Calculated properties

crystal	space group	method	formation energy per atom [eV per atom]
cubic Rb2TiF6	Fm-3m	DFT-r2SCAN	-3.52
AgBrCl$_4$	I4/mcm, No. 140	r2SCAN+rVV10	-0.26